Simulation summary

delafossite AlCuO2 in R-3m, temperature: 300, carriers: electrons, doping: 19 / r2SCAN / ratio of the maximum n-type power factor along the best axis to the worst-axis power factor at the same carrier concentration (AMSET, 300 K) 2.9 / peak n-type ZT at 300 K with an assumed lattice thermal conductivity 0.15 / electron deformation potential 7.0 eV / optical dielectric constant (AMSET input) 5.3 / static permittivity entered in the AMSET transport calculation 9.1